Calculated properties

- Zn2SnO4 (P4122), Na on Zn's site, on the 4a site with 6 O neighbours at a mean 2.12 Å: r²SCAN Bader charge of the Na atom in charge state -1 0.85 e